uranium manganese phosphide UMn4P2 (space group #136), (001)-oriented surface, film thickness 7.1 Å | DFT (LDA) (remark: doubtful) | surface energy: 3.13 J/m²
PbSn2Te3 (space group Immm), (010) surface, 9.5 Å film | SCAN+rVV10 (remark: doubtful: it includes the strain energy of another functional's geometry) | surface energy: 0.34 J/m²
MgZr6Bi2 (space group P-62m), (10-10) surface, 20.2 Å film | hybrid DFT (HSE06) (remark: doubtful: it includes the strain energy of another functional's geometry) | surface energy: 1.48 J/m²
CuGaAl intermetallic (space group #129), (100)-oriented surface, film thickness 10.2 Å | r2SCAN+D3(BJ) | surface energy: 1.50 J/m²